Simulation summary

Compound, Space group, System, Functional, Remark, Result
amorphous indium gallium zinc oxide with an atomic ratio of In:Ga:Zn = 1:1:2, -, "O atom (bonded to 2 Ga and 1 Zn at 1.82 to 1.91 Å), undefected host, quenched structure no. 1", r2SCAN with semicore states, such values missed their lab check; a learned potential made the glass, oxygen-17 quadrupolar coupling C_Q 5.99 MHz
CF2CFCF2 + F⁺ + 2e⁻ channel in the electron ionization of gas-phase C3F6, -, parent molecule: hexafluoropropene, CCSD(T)//ωB97X-D3(BJ), -, 0 K thermochemical limit for the reaction 22.44 eV
Ca-substituted Ruddlesden-Popper Sr2TiO4 (4 Ca on Sr sites per 4 f.u.), -, "lowest arrangement found, stress-free, space group P-421m, the ideal Ruddlesden-Popper cell's axes a ≤ b", DFT-PBEsol, the same calculation in PBEsol on the r2SCAN+rVV10 structure missed its lab check, electronic dielectric constant along a 5.13; ion-clamped dielectric constant along b 5.13; optical dielectric constant along the c axis 4.82
a-SiO2, -, "reaction Si-O + H2S → Si-SH + H-O of one molecule with one Si-O bond, scission of one 1.64 Å bond chosen for its low-energy product, with 4 O around the attacked silicon and 2 Si subtending 128° at the leaving oxygen", rev-vdW-DF2 on r2SCAN+rVV10 geometries, not checked against measurements; a learned potential made the glass, relative energy ΔE of the reactant complex (free gas + empty glass = 0) -0.30 eV
free-standing (110) slab of polar orthorhombic (Pca21) ZrO2 with 16 cation layers, -, "c as the polar axis, unpassivated", r2SCAN+rVV10, not checked against measurements; the k-mesh can miss a band edge, ionization energy averaged over both surfaces 5.82 eV; mean electron affinity of the two faces 1.85 eV; calculated energy band gap (counting any surface states) 3.97 eV
a-Al2O3, -, "reaction Al-O + HCl → Al-Cl + H-O of one molecule with one Al-O bond, for one 1.77 Å Al–O bond chosen for its low-energy transition state, attacked Al coordinated by 4 O, leaving O by 3 Al, Al–O–Al angles 91° and 138° to that bond", rev-vdW-DF2 on r2SCAN+rVV10 geometries, the same calculation in r2SCAN+rVV10 missed its lab check on reaction energies; a learned potential made the glass; other bonds change too; the search is unsure in glasses with a metal; the molecule falls apart with next to no barrier; the attacked bond doesn't fully break, "ΔE_rxn (vs. free molecule + empty glass, negative = favourable) -0.01 eV"
aqueous cleavage of the Si-O bond of Si(C2H5)(OH)2-OSiH3 (a cluster model of a low-k film or a silane's monolayer) by H3PO4, -, "microsolvated by 3 extra waters, 1 mol/L etchant, associative route", PBE0-D3(BJ)/SMD//B3LYP-D4, this method missed its lab check; the change with temperature is unreliable, lg(k/s⁻¹) per bond from Eyring theory at 80 °C and c(etchant) = 1 mol/L -0.3; lg(k/s⁻¹) per bond from Eyring theory at 160 °C and c(etchant) = 1 mol/L 0.2
reaction Ni(tmeda)Cl2(g) + 2 SiH3CH3(g) → NiSi2(s) + tmeda(g) + C2H2(g) + 4 H2(g) + 2 HCl(g), -, tmeda: tetramethylethylenediamine, rev-vdW-DF2, "this method missed its lab check, putting depositions too far uphill", reaction energy (electronic) 3.23 eV; ΔG at 200 °C with each gas at 1 bar -0.40 eV; ΔG at 300 °C with each gas at 1 bar -1.03 eV; ΔG at 400 °C with each gas at 1 bar -1.66 eV
amorphous InGaZnO4, -, "O atom (of a hydroxyl; neighbours Zn at 2.02 Å (which has 3 O), Zn at 2.14 Å (5 O), In at 2.37 Å (6 O); H at 0.966 Å; 0.97 Å from the defect) at interstitial H (charge -1; as a hydroxyl; nearest metals Zn at 2.5 Å, Ga at 2.7 Å, Zn at 2.7 Å, In at 2.8 Å and Zn at 2.8 Å)", r2SCAN ΔSCF, "a learned potential made the glass; metals trap two of the electrons, and in HSE06 such forms are almost never as stable as charge +1; includes a lasting rearrangement of the glass; without the cell's charged background, about 0.2 eV higher per unit of positive charge", "O 1s chemical shift in binding energy, referenced to the average of all O sites in the defect-free film 1.02 eV"
ZB gallium monoarsenide, -, "Ru interstitial defect (Ru_i), lowest-energy structure taken separately for each charge", DFT-HSE06, -, "one third of the trace of the isotropic elastic dipole tensor, Tr(P)/3, in the 0 charge state (positive if the defect expands the lattice) 3.9 eV"
hydroxylated (-111) surface of monoclinic HfO2 with 2.3 terminal and 2.3 bridging OH groups per nm², -, "Hf atom (in HfI3; bonded to 3 I, and to 3 O of the surface) of reacted HfI4 (split into HfI3 (on Hf and O) and I (on Hf)), at a coverage of 0.76/nm²", r2SCAN ΔSCF on r2SCAN+rVV10 geometries, "its lab check passed, but had no case like this; its calibration, in a metal, may not carry over; other products may be lower; less sure for a transition metal in a compound", "Hf 4f7/2 core-level binding energy (CLBE, from the surface's pre-adsorption vacuum level, aligned to one measured peak) 21.87 eV"
amorphous In-Ga-O with In:Ga = 1:2, -, "O atom (bonded to 2 In and 2 Ga; 3.77 Å from the defect) at an O vacancy holding one H (charge -1; as H on metal; the missing O was bonded to 2 In and 2 Ga; nearest metals Ga at 1.9 Å, Ga at 2.4 Å, In at 2.5 Å, In at 2.6 Å and In at 2.7 Å)", HSE06 on r2SCAN geometries, "such values missed their lab check; a learned potential made the glass; metals trap two of the electrons, and in HSE06 such forms are almost never as stable as charge +1", oxygen-17 quadrupolar coupling C_Q -2.13 MHz
bulk layered hexagonal (P63/mmc) AlN, -, -, r2SCAN on r2SCAN+rVV10 geometries, not checked against measurements, ΔE vs. bulk WZ (P63mc) 221.8 meV per cation
amorphous indium gallium zinc oxide with an atomic ratio of In:Ga:Zn = 5:1:3, -, "13 O atoms (those within 4 Å of the defect) at an O vacancy (charge +2; the missing O was bonded to 2 In and 1 Zn; nearest metals Zn at 2.2 Å, In at 2.3 Å, In at 2.7 Å, Zn at 3.2 Å and In at 3.3 Å)", DFT-r2SCAN, "not checked against measurements; a learned potential made the glass; without the cell's charged background, about 0.2 eV higher per unit of positive charge", "mean O 1s ΔBE (initial state, same atoms, defective minus defect-free) 0.21 eV"
oxygen vacancy in amorphous indium–gallium–zinc oxide (In:Ga:Zn atomic ratio 1:3:6), -, "averaged across sites, E_F at the CBM, relative to half the O2 energy", HSE06 (relaxed in HSE06), "a learned potential made the glass; not checked against measurements; some of its traps are shallow in r2SCAN, and may ionise in a larger cell", energy required to form the defect in charge state 0 3.65 eV
molybdenite (molybdenum(IV) sulfide), "P63/mmc, No. 194", Mo-site Be (Be_Mo), DFT-HSE06, -, (0/1−) acceptor level above the valence band 0.35 eV; (0/1−) acceptor level below the conduction band 1.10 eV; (1−/2−) double acceptor level above the valence band 0.96 eV; (1−/2−) double acceptor level below the conduction band 0.49 eV